Ga2Sc4N in I4/mmm, at the lattice parameters of Y4Ga2N
functional: rVV10
electronic density of states near the Fermi level (within about 0.2 eV): 0.678 states/eV per atom

ZnPdPtZr in Imm2, at the lattice parameters of ZrPtNiZn
functional: PBEsol
electronic density of states near the Fermi level (within about 0.2 eV): 0.565 states/eV per atom
mean carrier speed at the Fermi energy: 4.730 10⁵ m/s

ZrV3 in Fm-3m, on the lattice of TiV3
functional: r2SCAN
electronic density of states near the Fermi level (within about 0.2 eV): 1.425 states/eV per atom
mean carrier speed at the Fermi energy: 3.806 10⁵ m/s
direction-averaged Drude plasma frequency: 6.464 eV
(ρλ)_avg over directions: 5.103 10⁻¹⁶ Ω m²

Ni2TiLaGe2 in P-3m1
functional: LAK
electronic density of states near the Fermi level (within about 0.2 eV): 0.606 states/eV per atom

Ag4LaSi2 in I4/mmm
functional: PBEsol
electronic density of states near the Fermi level (within about 0.2 eV): 0.333 states/eV per atom

SrFeCoSi2 in I-4m2, +2.25% biaxial strain in the (001) plane, other dimensions held
functional: MS-B86bl
electronic density of states near the Fermi level (within about 0.2 eV): 0.512 states/eV per atom
energy difference ΔE with respect to the unstrained lattice: 13.08 meV atom⁻¹
mean biaxial stress (tension positive): 5.544 GPa

D022 Al3Ta, -1.5% equibiaxial strain in (100), other strain components zero
functional: PBEsol
electronic density of states near the Fermi level (within about 0.2 eV): 0.161 states/eV per atom
mean carrier speed at the Fermi energy: 3.305 10⁵ m/s
energy difference ΔE with respect to the unstrained lattice: 7.678 meV atom⁻¹
mean biaxial stress (tension positive): -5.407 GPa

YZrIr2Al in I-4m2, -2.4% uniaxial strain along [001]
functional: HSE06
electronic density of states near the Fermi level (within about 0.2 eV): 0.627 states/eV per atom
uniaxial stress (tension positive): -3.435 GPa

Pb4GeSn3 in P-43m
functional: BLYP
electronic density of states near the Fermi level (within about 0.2 eV): 0.188 states/eV per atom
Hill-averaged shear modulus GH: 11.19 GPa
VRH-averaged elastic modulus E: 29.32 GPa
C11: 35.72 GPa
C12: 20.64 GPa
C44: 14.58 GPa

PtMgSrGe2 in I-4m2, biaxially strained by +0.75% in the (001) plane
functional: r²SCAN+D3(BJ)-ATM
electronic density of states near the Fermi level (within about 0.2 eV): 0.317 states/eV per atom
energy difference ΔE with respect to the unstrained lattice: 1.060 meV atom⁻¹
mean biaxial stress (tension positive): 1.023 GPa

Zn5GaAg in P4/mmm
functional: r2SCAN
remark: doubtful
electronic density of states near the Fermi level (within about 0.2 eV): 0.286 states/eV per atom

SnCuMg2 in P4/mmm, at the lattice parameters of Mg2AuSn
functional: r²SCAN+SOC
electronic density of states near the Fermi level (within about 0.2 eV): 0.323 states/eV per atom